DFT results

the aqueous-phase intermediate of Ge-Si bond breaking in cluster GeH2(SiH3)-SiH3 (SiGe model) by H2O (4 further explicit waters, in pure water, direct path with no adduct; at this point: with the bond broken and a new group on the center) was studied in B3LYP-D4/C-PCM, where its Ge–Si distance to the leaving group equals 4.252 angstrom.

Within B3LYP-D4/C-PCM, the second intermediate in the aqueous oxidation of the Ge-Si bond of GeH(OH)2-SiH3 (a cluster model of SiGe) by H2O2 with HCl (3 further explicit waters, etchant at 1 mol/L, its parts already together, multistep oxidation; at this point: with the bond broken and nothing in its place) is found to have a Ge–Si distance to the leaving group of 5.711 angstrom.